Simulation summary

crystal  symmetry  case  theory  remark  result
hydroxylated wurtzite ZnO(0001) (5.6 bridging OH/nm²)  -  C atom (bonded to H and 2 O, and to O of the surface) of intact adsorbed HCOOH, surface coverage 0.92 nm⁻²  PBEsol ΔSCF on r²SCAN+rVV10 geometries  not checked against measurements; the slab has an unscreened polarization field; at best metastable, as a reacted form is lower; a bond of the surface opens  ΔBE(C 1s) vs. C bonded to H and 2 O in HCOOH(g) -3.34 eV
Pt(111)-(2×2) with 0.25 ML of O in fcc sites  -  C atom (in C9H9O3Ru; bonded to 2 H and C, and to Pt of the surface) of the adsorbed product of the step Ru(dmbd)(CO)3 → C9H9O3Ru* + H* (Ru(dmbd)(CO)3 dissociates at a C-H bond of one of the diene's methyls; dmbd = 2,3-dimethylbutadiene), surface coverage 0.94 nm⁻²  RPBE ΔSCF on r²SCAN+rVV10 geometries  not checked against measurements; the program warned about the relaxation's electronic state; the product may have lower forms  core-level C 1s binding-energy shift (relative to C bonded to 2 H, C and Ru in gaseous Ru(dmbd)(CO)3, after adding the adsorbate-free surface's work function) -0.91 eV
uncovered (111) face of rhodium  -  C atom (bonded to 3 H and C; one of 3 alike) of intact adsorbed tBuNH2, surface coverage 1.01 nm⁻²  RPBE ΔSCF on r²SCAN+rVV10 geometries  not checked against measurements  core-level C 1s binding-energy shift (relative to C bonded to 3 H and C in gaseous tBuNH2, after adding the adsorbate-free surface's work function) -0.79 eV
hydroxylated α-Al2O3(0001), with 5.1 terminal OH and 5.1 bridging OH per nm²  -  C atom (bonded to 3 H and C; 2.4 Å above the adsorbate-free surface's top heavy atom) of intact adsorbed acetylacetone (enol), coverage 0.73 per nm²  HSE06 ΔSCF on r²SCAN+rVV10 geometries  not checked against measurements; a bond of the surface opens  C 1s core-level shift with respect to C bound to 3 H and one C in gas-phase acetylacetone, 1.49 Å from its non-hydrogen neighbour 0.76 eV
hydroxyl-covered monoclinic ZrO2(-111) with a bridging OH density of 4.5 × 10¹⁴ cm⁻²  -  C atom (bonded to 2 H, C and Si) of intact adsorbed (3-aminopropyl)triethoxysilane, surface coverage 0.75 nm⁻²  r²SCAN ΔSCF on r²SCAN+rVV10 geometries  not checked against measurements; a bond of the surface opens  core-level C 1s binding-energy shift (relative to C bonded to 2 H, C and Si in gaseous APTES) 0.33 eV; initial-state part of the C 1s shift (relative to C bonded to 2 H, C and Si in gaseous APTES) 1.10 eV; final-state (screening) part of the C 1s shift (relative to C bonded to 2 H, C and Si in gaseous APTES) -0.77 eV
model 4 of SiO2 on polar 4H-SiC surfaces  -  C atom (bonded to 1 H at 1.08 Å, 1 C at 1.55 Å and 2 Si at 1.85 to 1.93 Å; 1.2 Å from the defect's centre; 1.5 Å into the 4H-SiC from the interface at the Si face (0001) of 4H-SiC) at a regular C-C bond with added 2 F (charge 0; 0.4 Å into the 4H-SiC from the interface at the Si face (0001) of 4H-SiC) in a stack  PBEsol ΔSCF on HSE06 geometries  atoms' shifts narrowly missed their lab check; one small model of the interface; a bond of the stack has broken; the named bond stays whole, and another breaks  C 1s CLS vs. the mean BE inside defect-free 4H-SiC 0.38 eV; C 1s ΔBE (initial-state part, ref. mean BE inside 4H-SiC without the defect) -0.03 eV; C 1s CLS, final-state part (ref. mean line inside defect-free 4H-SiC) 0.41 eV
bare (001) surface of C54-TiSi2  -  C atom (bonded to 2 H, O and C; one of 4 alike) of intact adsorbed Si(OEt)4, surface coverage 0.64 nm⁻²  r²SCAN ΔSCF on r²SCAN+rVV10 geometries  not checked against measurements; the thin slab distorts; the surface is metastable, as it has a lower form  core-level C 1s binding-energy shift (relative to C bonded to 2 H, O and C in gaseous Si(OEt)4, after adding the adsorbate-free surface's work function) -1.60 eV; initial-state part of the C 1s shift (relative to C bonded to 2 H, O and C in gaseous Si(OEt)4, after adding the adsorbate-free surface's work function) 0.38 eV; final-state (screening) part of the C 1s shift (relative to C bonded to 2 H, O and C in gaseous Si(OEt)4, after adding the adsorbate-free surface's work function) -1.98 eV
hydroxyl-covered monoclinic HfO2(001) with a bridging OH density of 7.6 × 10¹⁴ cm⁻²  -  C atom (in C3H8HfN; bonded to 3 H and C) of the adsorbed product of the step O-H* + (O)2Hf(NEtMe)2* → (O)3Hf(NEtMe)* + HNEtMe (earlier: Hf(NEtMe)4 binds at O-H and loses NEtMe as HNEtMe, then the grafted group loses NEtMe as HNEtMe to another O-H), surface coverage 0.95 nm⁻²  r²SCAN ΔSCF on r²SCAN+rVV10 geometries  not checked against measurements; the product may have lower forms  C 1s core-level shift (CLS) relative to the C atom with 3 H and one C as nearest neighbors in the free Hf(NEtMe)4 molecule -0.08 eV; initial-state C 1s CLS vs. C bonded to 3 H and C in gas-phase Hf(NEtMe)4 0.76 eV; final-state part of the C 1s binding-energy shift vs. C bonded to 3 H and C in gas-phase Hf(NEtMe)4 -0.84 eV
dried amorphous SiO2 surface with strained, exposed Si and a free OH density of 1.4 nm⁻²  -  C atom (bonded to 3 H and Si; C-Si 1.84 Å) of intact adsorbed SiMe3(OEt), surface coverage 0.69 nm⁻²  PBEsol ΔSCF on r²SCAN+rVV10 geometries  not checked against measurements; one small patch, and a learned potential made the glass; the surface is metastable, as it has a lower form  core-level C 1s binding-energy shift (relative to C bonded to 3 H and Si in gaseous SiMe3(OEt), 1.86 Å from its heavy neighbour) 0.15 eV
bare TiN(100) surface  -  C atom (bonded to O and S, and to N of the surface) of intact adsorbed COS, surface coverage 0.86 nm⁻²  PBEsol ΔSCF on r²SCAN+rVV10 geometries  not checked against measurements  C 1s BE shift (adsorbate-free surface WF added, ref. C bound to O and S in COS gas) -5.40 eV
Ru(0001), with a quarter layer of O in hcp hollows (2×2)  -  C atom (bonded to 3 H and N; C-N 1.42 Å; one of 2 alike) of intact adsorbed ZrCp(NMe2)3, coverage 0.99 per nm²  PBEsol ΔSCF on r²SCAN+rVV10 geometries  not checked against measurements  C 1s binding energy plus the adsorbate-free surface's work function, minus the 1s binding energy of C bonded to 3 H and N in gas-phase ZrCp(NMe2)3 -0.52 eV
4H-SiC  P63mc  pair made of a silicon-on-carbon antisite defect and a boron-for-carbon substitution, 4H polytype, charge -1, on the C site with 4 Si at 1.89 Å, atom: C with 4 Si at 1.85 to 1.89 Å, 3.1 Å from the defect  r²SCAN ΔSCF  such values missed their lab check  carbon 1s core-electron binding energy minus its value at the same site in the defect-free lattice -0.56 eV; C 1s binding energy minus its site-averaged value in the defect-free lattice -0.53 eV; initial-state term of ΔEB(C 1s) (defective minus perfect crystal, same site) -0.55 eV; final-state contribution to the C 1s core-level shift relative to the same site in the perfect crystal -0.01 eV
uncovered (0001) face of titanium  -  C atom (in C5H7O; bonded to 3 H and C; one of 2 alike) of reacted acetylacetone (enol) (split into C5H7O (on Ti), O (on Ti) and H (on Ti)), surface coverage 0.84 nm⁻²  RPBE ΔSCF on r²SCAN+rVV10 geometries  not checked against measurements; other products may be lower  core-level C 1s binding-energy shift (relative to C bonded to 3 H and C in gaseous Hacac, a mean over 2 such atoms, after adding the adsorbate-free surface's work function) -1.83 eV
zinc-blende ZnS(110) with one H2S per outermost Zn, two thirds intact and one third as SH + H  -  C atom (in C6H18HfN3; bonded to 3 H and N; one of 6 alike) of the adsorbed product of the step S-H* + Hf(NMe2)4 → S-Hf(NMe2)3* + HNMe2, surface coverage 0.82 nm⁻²  r²SCAN ΔSCF on r²SCAN+rVV10 geometries  not checked against measurements; the surface is metastable, as it has a lower form; the product may have lower forms  core-level shift of C 1s, referenced to C bonded to 3 H and N in isolated Hf(NMe2)4, mean of 8 such atoms -0.69 eV; initial-state part of the C 1s shift relative to C bonded to 3 H and N in gaseous Hf(NMe2)4, a mean over 8 such atoms 0.19 eV; C 1s CLS final-state contribution (ref. C bonded to 3 H and N, gaseous Hf(NMe2)4, mean over 8 such atoms) -0.88 eV
OH- and NH-covered beta-phase Si3N4(0001) (6.0 and 6.0 per nm², respectively)  -  C atom (in C11H24N3Zr; bonded to H, 2 C and Zr; one of 5 alike) of reacted ZrCp(NMe2)3 (turned into C11H24N3Zr (with H from the slab, on O)), surface coverage 0.67 nm⁻²  HSE06 ΔSCF on r²SCAN+rVV10 geometries  not checked against measurements; the surface is metastable, as it has a lower form; other products may be lower  core-level shift of C 1s relative to C bonded to H, 2 C and Zr in gaseous ZrCp(NMe2)3 -0.04 eV
bare a-InGaZnO4  -  C atom (bonded to H and 2 C; one of 3 alike) of intact adsorbed pyridine, surface coverage 0.86 nm⁻²  PBEsol ΔSCF on r²SCAN+rVV10 geometries  not checked against measurements; one small patch, and a learned potential made the glass  C 1s core-electron binding-energy shift relative to C bonded to H and 2 C in pyridine vapor, mean over 3 such atoms 0.54 eV
uncovered (111) face of copper  -  C atom (bonded to 3 H and C; one of 3 alike) of intact adsorbed tBuNH2, surface coverage 1.14 nm⁻²  r²SCAN ΔSCF on r²SCAN+rVV10 geometries  not checked against measurements; the hole is probably overscreened in this small cell  core-level C 1s binding-energy shift (relative to C bonded to 3 H and C in gaseous tBuNH2, after adding the adsorbate-free surface's work function) -0.60 eV; final-state (screening) part of the C 1s shift (relative to C bonded to 3 H and C in gaseous tBuNH2, after adding the adsorbate-free surface's work function) -2.05 eV
fluorinated (111) surface of cubic bixbyite In2O3 with 3.4 bridging F atoms per nm²  -  C atom (in CHO2; bonded to H and 2 O) of reacted HCOOH (split into CHO2 (on In) and H (on O)), surface coverage 0.56 nm⁻²  HSE06 ΔSCF on r²SCAN+rVV10 geometries  not checked against measurements; other products may be lower; less sure, as electrons probably drifted into a level that the hole pulls down  ΔBE(C 1s) vs. C bonded to H and 2 O in HCOOH(g) -1.35 eV
uncovered (110) face of molybdenum  -  C atom (in C8H13Pt; bonded to H, 2 C and Pt, and to Mo of the surface) of the adsorbed product of the step Pt(MeCp)Me3 → Pt(MeCp)Me2* + Me*, surface coverage 0.89 nm⁻²  RPBE ΔSCF on r²SCAN+rVV10 geometries  not checked against measurements; the product may have lower forms  core-level C 1s binding-energy shift (relative to C bonded to H, 2 C and Pt in gaseous Pt(MeCp)Me3, C-C 1.43 Å, C-Pt 2.33 Å, after adding the adsorbate-free surface's work function) -1.11 eV
bare GaAs(110) surface  -  C atom (in C4H10Ga; bonded to 2 H, C and Ga; one of 2 alike) of reacted GaEt3 (split into C4H10Ga (on As) and C2H5 (on Ga)), surface coverage 0.74 nm⁻²  PBEsol ΔSCF on r²SCAN+rVV10 geometries  not checked against measurements; other products may be lower  ΔBE(C 1s) relative to C bonded to 2 H, C and Ga in gaseous GaEt3 -0.70 eV
uncovered (111) face of iridium  -  C atom (in C10H9Co2O4; bonded to 3 H and C; one of 3 alike) of reacted dicobalt hexacarbonyl tert-butylacetylene (split into C10H9Co2O4 (on Ir), 2 × CO (on Ir) and H (on Ir)), surface coverage 0.63 nm⁻²  r²SCAN ΔSCF on r²SCAN+rVV10 geometries  not checked against measurements; other products may be lower; a charge-transfer final state, so the main line may lie higher  core-level C 1s binding-energy shift (relative to C bonded to 3 H and C in gaseous CCTBA, after adding the adsorbate-free surface's work function) -1.35 eV; final-state (screening) part of the C 1s shift (relative to C bonded to 3 H and C in gaseous CCTBA, after adding the adsorbate-free surface's work function) -1.58 eV
SH- and H-passivated Ge(100)-2×1 (one of each per dimer, SH lining one side of the row and H the other)  -  C atom (in C6H18HfN3; bonded to 3 H and N; one of 6 alike) of the adsorbed product of the step S-H* + Hf(NMe2)4 → S-Hf(NMe2)3* + HNMe2, surface coverage 0.78 nm⁻²  HSE06 ΔSCF on r²SCAN+rVV10 geometries  not checked against measurements; the product may have lower forms  core-level shift of C 1s, referenced to C bonded to 3 H and N in isolated Hf(NMe2)4, mean of 8 such atoms -0.09 eV
hydroxylated (001) face of anatase-phase TiO2 bearing 4.7 terminal OH groups per square nanometer  -  C atom (in C7H18NSi, which has no bond to the surface; bonded to 2 H, N and C; one of 2 alike) of reacted trimethyl(pyrrolidino)silane (turned into C7H18NSi (with H from the slab, with no bond to the surface)), surface coverage 0.78 nm⁻²  r²SCAN ΔSCF on r²SCAN+rVV10 geometries  not checked against measurements; the real surface's full reconstruction is left out; other products may be lower  core-level C 1s binding-energy shift (relative to C bonded to 2 H, N and C in gaseous SiMe3(NC4H8)) 0.97 eV; initial-state part of the C 1s shift (relative to C bonded to 2 H, N and C in gaseous SiMe3(NC4H8)) 1.98 eV; final-state (screening) part of the C 1s shift (relative to C bonded to 2 H, N and C in gaseous SiMe3(NC4H8)) -1.01 eV
Si(100)-(2×1) with two H atoms per dimer, one at each end  -  C atom (in C9H24HfN3; bonded to 3 H and N; one of 3 alike) of the adsorbed product of the step Si-H* + Hf(NEtMe)4 → Si-Hf(NEtMe)3* + HNEtMe, surface coverage 0.85 nm⁻²  r²SCAN ΔSCF on r²SCAN+rVV10 geometries  not checked against measurements; the product may have lower forms  C 1s CLS referenced to C bonded to 3 H and N in free Hf(NMeEt)4, average of 4 like atoms -0.42 eV; C 1s ΔEi, initial-state part, relative to C bonded to 3 H and N in gaseous Hf(NEtMe)4, averaged over 4 such atoms 0.96 eV; final-state relaxation contribution to the C 1s BE shift with respect to C bonded to 3 H and N in the gas-phase tetrakis(ethylmethylamido)hafnium molecule, averaged over 4 such atoms -1.38 eV